Computed values

We ran vdW-DF2 on SiCl₂ on unpassivated NiAl(110) (1.08 intact molecules per nm²) and found that its length of the shortest adsorbate-to-surface Si-Ni bond is 2.31 angstrom.

We ran transition-state theory on r2SCAN+rVV10 on RuO4 adsorbed on a full inhibitor layer of butylphosphonic acid (bound by BuPO3H2 + OH* → PC4H10O3* + H2O; 3.4 per nm²) on a-SiO₂ (4.1 OH/nm²) (1.45 nm² surface unit cell) (remark: not checked against measurements; one patch of a glass that a learned potential made; the slab has a lower form; with estimated vibrations) and found that its Arrhenius desorption activation energy of the intact molecule at 250 °C is 0.50 eV, its log10(A_des / s⁻¹) for molecular desorption at 250 °C is 15.4, its log10(k_des/s⁻¹) for molecular desorption at 150 °C is 9.4, its log10(k_des/s⁻¹) for molecular desorption at 250 °C is 10.6 and its log10(k_des/s⁻¹) for molecular desorption at 350 °C is 11.4.

When a Si dangling bond (backed by three Si) with added OH near the interface of HfO2 on Si(001) (0.7 Å into the Si from interface 2, the lower (001) face of Si against HfO2) is calculated with HSE06 (remark: one site in one model; the passivant also bonds to other atoms), the net spin moment of the cell at charge 0 is 0.00 Bohr magnetons.

We ran r2SCAN on a Co dopant on a Si site in 3C-SiC (space group F4̄3m) (lowest-energy configuration for each charge state) (remark: the spin is unsure; not checked against measurements) and found that its relaxation volume for q = -1, E_F at the VBM is 3.4 Å³, its Ω_rel for q = -1 with E_F at the conduction-band minimum is 3.8 Å³, its minimum dE_f/dε over defect orientations for biaxial tensile strain in the (001) plane, q = -1, E_F at the VBM is -77 meV/%, its maximum dE_f/dε over defect orientations for biaxial tensile strain in the (001) plane, q = -1, E_F at the VBM is -40 meV/%, its strain derivative of the defect formation energy for uniaxial stress along [110] (tensile strain positive), charge state -1, E_F at the VBM, minimum over defect orientations is -41 meV/% and its maximum strain derivative of the defect formation energy over orientations, uniaxial tension along [110], charge state -1, Fermi level at the VBM is -21 meV/%.

We ran PBE0-D3(BJ) on gaseous Zr(NMe2)3(NiPr2) and found that its d_min(Zr-N), central atom to ligand is 2.047 angstrom, its upper end of the range of central Zr to ligand N distances is 2.054 angstrom, its IAO atomic charge at the Zr center is 1.36 e and its q_Bader(Zr), central atom is 2.38 e.

We ran scalar-relativistic ωB97M-V on a two-atom system of uncharged Cr and Se in free space (pair energy minus the sum of the isolated-atom energies, lowest state found) (remark: not checked against measurements) and found that its interaction energy at a separation of 0.6 Å is 746.3 eV, its interaction energy at a separation of 0.7 Å is 453.7 eV, its interaction energy at a separation of 0.8 Å is 282.2 eV, its interaction energy at a separation of 0.9 Å is 175.7 eV, its interaction energy at a separation of 1 Å is 110.2 eV and its interaction energy at a separation of 1.1 Å is 69.74 eV.

We ran r2SCAN+rVV10 on an O atom (in CO; bonded to C; one of 2 alike) of reacted dicobalt hexacarbonyl tert-butylacetylene (split into C10H9Co2O4 (on Al and Ru), 2 × CO (on Ru) and H (on Ru)) on bare, unpassivated (110) RuAl (adsorbate coverage of 1.00 per nm²) (remark: other products may be lower) and found that its d(O–C) is 1.16 angstrom and its height relative to the topmost heavy atom of the surface before adsorption is 2.9 angstrom.

When wurtzite-structure AlN with 8.33% of its cation sites occupied by Y ((0001) film, -2% epitaxial strain, one Al₄₄Y₄N₄₈ SQS supercell) is calculated with LDA (remark: the same calculation in r2SCAN+rVV10 missed its lab check), the in-plane optical dielectric constant (perpendicular to c) is 4.74 and the ε_∞,∥ is 4.96.